First-principles data

alpha-silver(II) fluoride (No. 61), freestanding sheet, 1-layer-thick film | PBE+D3(BJ) | density of electronic states g(E) within roughly 0.2 eV on either side of the Fermi level 0.819 states/eV per atom
titanium monosilicide (No. 225) | PBE | density of electronic states g(E) within roughly 0.2 eV on either side of the Fermi level 0.291 states/eV per atom | avg. Fermi velocity v_F 3.504 10⁵ m/s
barium monosilicide (No. 63) | r²SCAN+D3(BJ) | density of electronic states g(E) within roughly 0.2 eV on either side of the Fermi level 0.239 states/eV per atom
Ni₃Au₂ (No. 166) | PBE | density of electronic states g(E) within roughly 0.2 eV on either side of the Fermi level 1.328 states/eV per atom | spin polarisation of the electronic states near the Fermi level -71.72 % | maximum site-projected spin moment 0.631 μB